| formula | space group | system | method | remark | result | experiment |
|---|---|---|---|---|---|---|
| Ir<sub>2</sub>Mo<sub>3</sub>Ni | P-6m2, #187 | - | HSE06 | without LO-TO splitting | top zone-centre optical mode 248 cm^-1 | - |
| NiRu<sub>7</sub> | Fm-3m, #225 | - | GFN1-xTB (tight binding) | - | G<sub>VRH</sub> 120.4 GPa; aggregate Young's modulus Y (VRH) 298.4 GPa; elastic stiffness constant C<sub>11</sub> 312.5 GPa; elastic stiffness constant C<sub>12</sub> 129.4 GPa; elastic stiffness constant C<sub>44</sub> 144.7 GPa; Poisson's ratio (Voigt–Reuss–Hill average) 0.239 | - |
| CNb | P-6m2, #187 | -1.6% uniaxial strain along [0001] | SCAN | - | calculated band gap 0.0 eV | unstrained CNb (phase not stated): band gap = 0 eV (a metal, no gap) |
| HfTa<sub>3</sub>V<sub>4</sub> | P4/mmm, #123 | - | PET-OMat-S (machine-learned potential) | - | bulk modulus K 154 GPa | - |